When the reaction CHO2* + H* → H2 + CO2* at a full inhibitor layer of HCOOH (bound by HCOOH + NH2* → CHO2* + NH3; 4.3 per nm²) on amorphous Si3N4, surface groups: 4.3 NH2/nm² + 4.3 NH/nm² (surface cell area 1.16 nm²) is calculated with r2SCAN+rVV10 (remark: one patch of a glass that a learned potential made; the slab has a lower form), the Bader charge of the reacting N atom at the transition state is -2.27 e and the Bader charge of the reacting C atom at the transition state is 2.28 e. When polar orthorhombic (Pca21) ZrO2 with Al on 18.8% of the cation sites and compensating vacancies on 4.69% of the O sites (stress-free, one quasi-random Zr26Al6O61 cell) is calculated with r2SCAN+rVV10 (remark: not checked against measurements; the polar phase is strongly distorted), the mean high-frequency relative permittivity is 4.68. When cobalt substituting for niobium in Nb2N in P-31m is calculated with r²SCAN, the QTAIM atomic charge q(Co) is 0.21 e, the local magnetic moment on Co is 1.85 μB, the V_rel is -3.8 Å³ and the shortest cobalt-nitrogen distance is 2.08 Å. When nitrogen substituting for oxygen neighboring an oxygen monovacancy in monoclinic ZrO2 (charge 0, spin 1/2, on the O site with 4 Zr at a mean 2.21 Å and the O site with 3 Zr at a mean 2.09 Å, about C1 symmetry, nucleus: Zr with 7 O at 2.06 to 2.28 Å, 3.39 Å from the atom with the most spin) is calculated with PBEsol on HSE06 geometries (remark: not checked against measurements), the C_Q(⁹¹Zr) is -26.2 MHz. When the reaction C5F10O(g) + e⁻ → (CF3)2CFC(O)CF2⁺(g) + F(g) + 2e⁻ (parent molecule: perfluoro(3-methyl-2-butanone)) is calculated with r2SCAN-D4//ωB97X-D3(BJ), the E_th (thermochemical, 0 K) is 13.98 eV. When atomic C on the Rh(111) surface (1.8 C atoms/nm², most stable site) is calculated with rev-vdW-DF2, the C local vibrational mode (LVM) frequency, lowest of three, host frozen is 509 cm-1, the vibrational wavenumber of C in the frozen host (intermediate mode of three) is 512 cm-1 and the highest of three vibrational eigenfrequencies with only the C atom free to move is 560 cm-1. We ran rev-vdW-DF2 on the reaction SiN(C(CH3)(NCH3))(CH3)* → Me-amd* + Si* on Sc/Si-terminated ScSi(010) (axes c < a < b) (Me-amd: N,N'-dimethylacetamidinate) (remark: not checked against measurements; the program warned about an electronic state) and found that its reaction energy for separately adsorbed reactants and products is -1.08 eV. When the reaction TiCl4 → TiCl3* + Cl* on amorphous TiO2 with 4.1 OH per nm² (1.46 nm² cell) is calculated with ωB97M-V//r2SCAN+rVV10 (remark: r2SCAN+rVV10 missed its lab check on barriers; one patch of a glass that a learned potential made; the adsorbed molecule has a nearly broken bond), the E_TS − E_IS, with the adsorbed state as initial state (IS) is 0.57 eV. We ran RPBE on an As atom with a dangling bond and two back bonds to Ga near the boundary between Al2O3 and As-terminated (001) GaAs (0.7 Å into the GaAs from interface 1, the upper As-terminated (001) face of GaAs against Al2O3, total charge 0, reaction: As• + H2 → As-H + H) (remark: one path at one site in one model; the released atom ends up bonded, not free; not checked against measurements) and found that its E_IS relative to neutral DB + H2(g) is 0.56 eV and its E(separated products) − E(separated reactants) is 1.95 eV. We ran r2SCAN + harmonic transition-state theory on O_i migration in TaC in Fm-3m (remark: not checked against measurements; most of the impurity would be trapped at vacancies, so a measured diffusivity would be lower) and found that its log₁₀ D (D in m²/s) at 100 °C is -19.5, its log₁₀ D (D in m²/s) at 400 °C is -13.8, its log₁₀ D (D in m²/s) at 800 °C is -11.1, its activation energy for diffusion from the Arrhenius slope at 400 °C is 0.95 eV and its log₁₀ of the diffusivity prefactor in m²/s at 400 °C is -6.7. We ran ωB97M-V/SMD//B3LYP-D4 on the first intermediate (IM1) of the aqueous MoO2(OH)-OMoO2OH + HCl reaction (Mo–O cleavage, MoO3 cluster model) (3 further explicit waters, etchant at 1 mol/L, its parts already together, a path on which the metal first binds the new group; at this point: with the bond whole and a new group other than water on the metal) and found that its Mo-O Wiberg bond order (bond to the leaving group) is 0.62, its IAO-derived charge of the molybdenum center is 1.77 e, its leaving O atom charge (IAO) is -0.78 e and its WBI of the newly formed Mo–Cl bond is 0.61. We ran harmonic transition-state theory on rev-vdW-DF2 on the dissociation of adsorbed RuHCl(CO)3 into adsorbed RuCl(CO)3 and H on Ru(0001) (remark: this method missed its lab check on barriers) and found that its log10 of the backward rate constant in site⁻¹ s⁻¹ at 300 °C and unit coverages is 6.5. We ran r²SCAN on the twin-like I3 (T2) stacking fault on (0001) planes in CdS in P63mc (with a periodicity of 54 Å) (remark: not checked against measurements) and found that its calculated band-gap shrinkage is 0.022 eV, its valence-band offset relative to the perfect crystal (positive when the edge is higher) is 0.007 eV and its E_CBM − E_CBM(perfect crystal) is -0.015 eV. We ran HSE06 on carbon substituting for gallium in GaAl7N8 in Cm (ordered alloy) (remark: this method missed its lab check) and found that its most positive thermodynamically stable charge state is 1 e and its lowest stable net charge is -1 e. We ran ωB97M-V//ωB97X-D3(BJ) on the gas-phase dissociation GeMeI2⁻ → GeMeI + I⁻ (remark: not checked against measurements) and found that its dissociation energy D_0 is 1.55 eV. We ran r2SCAN+rVV10 on the reaction Si-CH3 + HCl → Si-Cl + CH4 of one molecule with one Si-CH3 bond in carbon-doped oxide (SiCOH) with one CH3 for every three Si (amorphous Si30C10O55H30 model) (molecule in place before attack on Si with 3 O and 1 C ligands, at one bond of length 1.84 Å selected for a low TS, leaving C attached to 3 H and 1 Si at 110°, 111° and 112° relative to the bond) (remark: the glass is a bond-switching model) and found that its internuclear distance r between the attacked silicon and the leaving carbon is 1.83 Å, its r(Si_attacked–Cl_molecule) is 5.30 Å, its Cl(molecule)–H(transferred) distance is 1.29 Å and its separation between the departing carbon and the hydrogen being transferred is 3.22 Å. When a Zn atom (bonded to 4 O; 2.42 Å from the defect) at interstitial H (charge -1; as a hydroxyl; nearest metals In at 2.3 Å, Zn at 2.4 Å, In at 2.5 Å, Zn at 2.5 Å and In at 2.7 Å) in amorphous indium gallium zinc oxide with an atomic ratio of In:Ga:Zn = 4:1:1 is calculated with LAK on r2SCAN geometries (remark: such values missed their lab check; a learned potential made the glass; it may ionize in a larger cell; metals trap two of the electrons, and in HSE06 such forms are almost never as stable as charge +1), the nuclear quadrupole coupling constant C_Q of ⁶⁷Zn is -21.3 MHz. When the gas-phase dissociative electron attachment e⁻ + Mo(NtBu) → Mo + NtBu⁻ is calculated with CCSD(T)//ωB97X-D3(BJ) (remark: not checked against measurements; some of this molecule's thresholds have a large triples correction; a ground state's spin is unsure; spin-contaminated), the E_th (thermochemical, 0 K) is 3.43 eV. When iron substituting for hafnium in baddeleyite-type HfO2 (charge state -1, 5 unpaired electrons, free-carrier scattering neglected, defect concentration 1 × 10²⁰ cm⁻³) is calculated with PBEsol (partly with r2SCAN force constants) + T-matrix and Boltzmann transport (remark: the same calculation in r2SCAN missed its lab check on dopants that give free carriers; the defect's scattering is probably a little low; leaves out scattering by the defect's spin or reorientation; the host's anharmonic force constants fit less well than usual), the average phonon-defect scattering rate at 1.5 THz is 3.0 ns⁻¹, the average phonon-defect scattering rate at 2 THz is 11 ns⁻¹, the average phonon-defect scattering rate at 3 THz is 31 ns⁻¹, the average phonon-defect scattering rate at 4 THz is 38 ns⁻¹, the average phonon-defect scattering rate at 6 THz is 41 ns⁻¹ and the average phonon-defect scattering rate at 8 THz is 74 ns⁻¹. When the gas-phase abstraction TS for SiCl4 + H → SiCl3 + HCl (along the doublet reaction coordinate) is calculated with ωB97X-D3(BJ), the interatomic distance R(Si-Cl) of the cleaving bond is 2.29 Å, the MBO(Si–Cl) for the breaking bond is 0.79, the r_H–Cl (forming bond) is 1.49 Å and the MBO(H···Cl) for the bond being formed is 0.53. We ran harmonic transition-state theory on r2SCAN+rVV10//rev-vdW-DF2 on SiH2N(CH3)2* → N(CH3)2* + SiH2* on TiSi2(021) (C49, Si-term., a < c < b) (remark: the same calculation in rev-vdW-DF2 missed its lab check on barriers; no saddle was found on the path) and found that its log10 k_f(200 °C) in s⁻¹ is 11.5, its log10 k_f(300 °C) in s⁻¹ is 12.1, its log10 k_f(400 °C) in s⁻¹ is 12.6 and its log10 of the backward rate constant in site⁻¹ s⁻¹ at 300 °C and unit coverages is 8.2. We ran CCSD(T)//ωB97X-D3(BJ) on the gas-phase dissociative electron attachment e⁻ + ScCl2(OMe) → ScCl(OMe) + Cl⁻ (remark: not checked against measurements) and found that its E_th (thermochemical, 0 K) is 1.79 eV. When tetrakis(dimethylamido)hafnium adsorbed on a full inhibitor layer of methanesulfonic acid (bound by MeSO3H → CH3SO3* + ½ H2; 5.4 per nm²), less one molecule per cell, on pristine Cu(111) (surface cell area 1.48 nm²) is calculated with r2SCAN+rVV10 (remark: the inhibitors move aside, over an unknown barrier; the reference layer relaxed to a lower form), the closest Hf···O contact, Hf of the molecule to O of an inhibitor is 2.27 Å, the precursor Hf height above the top non-hydrogen atom of the undisturbed layer is 1.2 Å and the net Bader charge of the adsorbed molecule is 0.64 e. We ran B2GP-PLYP-D3(BJ)//ωB97X-D3(BJ) on electron ionization of gaseous WO2(NH2)2 with neutral loss of WO2(NH2) to leave NH2⁺ and 2 free electrons (remark: not checked against measurements) and found that its E_th (thermochemical, 0 K) is 15.46 eV.